DFT results

Compound  Space group  Method  Remark  Energy of mixing from Cu2HgIn2S5 and Cu2HgIn2Se5 in the Cm structure [meV/atom]
Cu2HgIn2Se4S  Cm  DFT (LDA)  doubtful: it includes the strain energy of another functional's geometry  -0.633